Simulation summary

With DFT (r2SCAN), we obtain for Al1 Co2 Dy6 [Immm] a distance between nearest cobalt atoms of 2.22 Å, a nearest-neighbour Dy–Co distance of 2.66 Å and a nearest-neighbour Dy–Al distance of 3.02 Å. Calculations on Au1 Ca1 Cu1 [P-6m2] with DFT (r2SCAN) yield a nearest-neighbour Cu–Au distance of 2.54 Å and a nearest-neighbour Ca–Au distance of 3.16 Å. With r2SCAN+rVV10, we obtain for Ag2 Br3 Hg1 I1 [Cm] a nearest-neighbour Hg–Br distance of 2.60 Å, a nearest-neighbour Ag–Br distance of 2.71 Å and a nearest-neighbour Hg–I distance of 2.73 Å. With DFT (r2SCAN), we obtain for Al2 Pt3 Sc1 [P6_3/mmc] a nearest-neighbour Pt–Al distance of 2.54 Å and a nearest-neighbour Sc–Pt distance of 2.85 Å.